Simulation summary

Q: What does r2SCAN+rVV10 with HSE06 band edges give for rock-salt MgO(100) contacted by hexagonal C(0001) (remark: this method failed a lab check: a barrier's change between two metals on one substrate)?
A: The Φ_Bn is 5.02 eV and the Φ_Bp is 1.68 eV.

Task: estimate the r2SCAN+rVV10 with HSE06 band edges result for P-6m2 MoC(10-10) on Fm-3m CrN(100) (remark: this method failed a lab check: a barrier's change between two metals on one substrate).
Answer: Φ_Bn 0.814 eV and Φ_Bp 0.805 eV

Q: What does r2SCAN+rVV10 with HSE06 band edges give for the ZrSiTe/1L MoSe2 contact (remark: this method failed a lab check: a barrier's change between two contacts, against spectra)?
A: The Φ_Bn is 1.13 eV and the Φ_Bp is 0.670 eV.

Q: What does r2SCAN+rVV10 with HSE06 band edges give for orthorhombic MgGeN2(010) contacted by orthorhombic Y3Ge4(001) (remark: this method failed a lab check: a barrier's change between two metals on one substrate)?
A: The Φ_Bn is 1.55 eV and the Φ_Bp is 2.61 eV.

Task: estimate the r2SCAN+rVV10 with HSE06 band edges result for Fm-3m NbC(100) on Pmn21 Cu2ZnSiS4(110) (remark: this method failed a lab check: a barrier's change between two metals on one substrate).
Answer: Φ_Bn 1.64 eV and Φ_Bp 1.06 eV

Q: What does r2SCAN+rVV10 with HSE06 band edges give for cubic GeTe(111) contacted by hexagonal Sm(0001) (remark: this method failed a lab check: a barrier's change between two metals on one substrate; 4f levels left out)?
A: The Φ_Bn is 0.107 eV and the Φ_Bp is 0.174 eV.

Q: What does r2SCAN+rVV10 with HSE06 band edges give for tetragonal BaTe3(100) contacted by rhombohedral Ni3Se2(01-12) (remark: this method failed a lab check: a barrier's change between two metals on one substrate)?
A: The Φ_Bn is 0.749 eV and the Φ_Bp is 0.634 eV.

Task: estimate the r2SCAN+rVV10 with HSE06 band edges result for Ir(001) on top of GeO2(0001) (quartz structure).
Answer: Φ_Bn 1.07 eV

Q: What does r2SCAN+rVV10 with HSE06 band edges give for cubic HfO2(110) contacted by tetragonal TiAl3(112) (remark: this method failed a lab check: a barrier's change between two metals on one substrate)?
A: The Φ_Bn is 1.06 eV and the Φ_Bp is 4.37 eV.

Task: estimate the r2SCAN+rVV10 with HSE06 band edges result for cubic Si(110) contacted by cubic TiN(100), fit 2 (remark: this method failed a lab check: a barrier's change between two metals on one substrate).
Answer: Φ_Bn 0.876 eV and Φ_Bp 0.240 eV
In experiments on TiN on Si, the Schottky barrier for electrons is 0.49 eV and the Schottky barrier for holes is 0.69 eV (p-type, as-deposited reactively sputtered TiN film).

Task: estimate the r2SCAN+rVV10 with HSE06 band edges result for Fm-3m Ni(110) on Pnma SrY2O4(100), fit 3 (remark: this method failed a lab check: a barrier's change between two metals on one substrate).
Answer: Φ_Bn 2.38 eV and Φ_Bp 2.92 eV

Q: What does r2SCAN+rVV10 with HSE06 band edges give for tetragonal ZnGa2Te4(100) contacted by hexagonal MoC(10-10) (remark: this method failed a lab check: a barrier's change between two metals on one substrate)?
A: The Φ_Bn is 1.03 eV and the Φ_Bp is 0.511 eV.

Task: estimate the r2SCAN+rVV10 with HSE06 band edges result for cubic CdTe(100) contacted by monoclinic NbAs2(20-1), fit 2 (remark: this method failed a lab check: a barrier's change between two metals on one substrate).
Answer: Φ_Bn 1.09 eV and Φ_Bp 0.201 eV

Task: estimate the r2SCAN+rVV10 with HSE06 band edges result for W(110) on YF3(001) (β-YF3 structure).
Answer: Φ_Bn 3.68 eV

Q: What does r2SCAN with HSE06 band edges give for Al on SiGe(110)?
A: The Φ_Bn is 0.813 eV and the Φ_Bp is 0.222 eV.

Task: estimate the r2SCAN+rVV10 with HSE06 band edges result for orthorhombic Zn2SnO4(011) [spinel (111)] contacted by hexagonal Tb(0001), fit 2 (remark: this method failed a lab check: a barrier's change between two metals on one substrate; 4f levels left out).
Answer: Φ_Bn 0.248 eV and Φ_Bp 2.57 eV